C on Si's site with added H near the interface of nitrided SiO2 on the polar faces of 4H-SiC (0.7 Å into the 4H-SiC from interface 1, the Si face, (0001), of 4H-SiC against nitrided SiO2) was studied in r²SCAN (remark: one site in one model; one charge is only metastable; the passivant doesn't stay bonded at the defect; its depth differs with its charge; the same calculation in HSE06 missed its lab check), where its position of the +2/+1 charge transition level relative to the valence-band maximum of 4H-SiC equals -1.45 eV.